DFT results

GW (G0W0@r²SCAN) predicts that CdGa2S2Se2 (No. 1) has a theoretical band gap of 3.05 eV. As measured, CdGa2S2Se2 (phase not stated) has a band gap of 2.67 eV (300 K, direct, absorption).

HSE06+D3(BJ) predicts that ZrTiS3Se (Cm) has a theoretical band gap of 0.63 eV.

r2SCAN gives ordered CsK0.5Rb0.5Se3 (No. 8) (in the unit cell of Cs2KRbTe6) a theoretical band gap of 1.16 eV.

HSE06+D3 predicts that POF (P21) (+3.6% uniaxial strain along [001]) (remark: doubtful: the cell may not be fully relaxed) has a theoretical smallest valence-to-conduction band gap at the same k-point of 5.703 eV and a direction-averaged hole mass m_h (harmonic mean) of 1.252 m_0.

r²SCAN+rVV10 gives h-BN (No. 194) a unit-cell parameter a of 2.501 Å, a cell length c of 6.531 Å, a calculated density of 2.329 g/cc, a mean nearest-neighbour (NN) spacing of 1.444 Å, a minimum first-shell coordination distance d_min of N of 1.444 Å and a distance from nitrogen to the furthest atom in its first coordination sphere of 1.444 Å. Experiment gives it a = 2.5, c = 6.6 Å (hexagonal (h-BN)) and a density of 2.27 g/cm³ (hexagonal, ceramic, sintered).

r²SCAN+D3(BJ) gives HfSn4S4Se6 (No. 156) a cell volume per atom of 24.8 Å³/atom.

r²SCAN+D3(BJ) gives C18H12BrN3O3 (No. 2) a formation energy per atom of -0.13 eV per atom.

MACE-MPA-0 (machine-learned potential) gives Zr5O8 (No. 166) (remark: doubtful: it relaxed to a cell whose proportions differ from the given one's by over 8%) a formation energy per atom of -2.98 eV per atom.

r²SCAN+SOC predicts that Y3RuTl3Ge2 (No. 189) has a cell volume per atom of 22.7 Å³/atom.

MACE-MPA-0 (machine-learned potential) predicts that ZrV2SiC4 (No. 156) (remark: without LO-TO splitting) has a highest optical phonon frequency at Γ of 651 cm-1.

rMGGAC predicts that Y5Cu4Ga (P4/mmm) has a DOS near E_F (about ±0.2 eV) of 0.588 states/eV per atom.

PBEsol gives Ti10Mn8FeRu (No. 139) (remark: doubtful) a total magnetic moment per atom of 0.23 μB/atom.

r²SCAN+rVV10 predicts that PtTe2O6F2 (No. 147) has a calculated density of 6.221 g/cc, a mean nearest-neighbour (NN) spacing of 1.935 Å, a unit-cell parameter a of 5.680 Å, a cell length c of 5.581 Å and a mean distance between the tellurium site and the 4 closest atoms of 1.964 Å.

HSE06 predicts that Cd3Pb3Se2Te4 (No. 8) has a cell volume per atom of 34.5 Å³/atom.

PBEsol predicts that LaNbS4 (No. 88) has a lowest q = 0 optical phonon frequency ν_opt (minus sign if imaginary) of 40.60 cm-1.

PBEsol predicts that Hf2Ni3CuAl2 (No. 156) (at 6 gigapascals) has a cell volume per atom of 13.7 Å³/atom.